Simulation summary

rhombohedral ordered Na0.5Li0.5Cl0.5I0.5 (space group R3m), under 0.5 GPa pressure; r2SCAN; calculated VBM–CBM gap 4.00 eV
orthorhombic Li2CrNiO4 (space group Imma); r2SCAN; largest atomic spin magnetic moment 2.570 μB
trigonal Hg2AsBr (space group P3m1); TPSS; mean density of states in a window of roughly ±0.2 eV centred on EF 0.292 states/eV per atom; average electron speed at the Fermi level 6.396 10⁵ m/s
HfNbS4, sheet, -1.2% uniaxial strain along a shortest lattice vector; PBE; mean density of states in a window of roughly ±0.2 eV centred on EF 0.344 states/eV per atom
WMoS2Se2 (space group P-6m2); PBE+D3(BJ); a-axis length 3.211 angstrom; c lattice constant 12.45 angstrom; ρ 7.495 g/cm^3; mean distance to the closest neighbouring atom 2.468 angstrom; shortest bond length from Se to its first coordination sphere 2.515 angstrom; d_max from Se to its first coordination shell 2.515 angstrom
cubic potassium niobate, (110)-plane biaxial strain: -2.25%; WC; calculated VBM–CBM gap 1.46 eV
orthorhombic CoFe (space group Cmmm); r2SCAN (remark: doubtful: it includes the strain energy of another functional's geometry); ΔE relative to P2/c -23.57 meV/atom
rhombohedral ordered MgS0.2Se0.8 (space group R3m); PET-OMat-S (machine-learned potential); lowest Γ-point phonon frequency excluding acoustic modes (imaginary reported as negative) 35.24 1/cm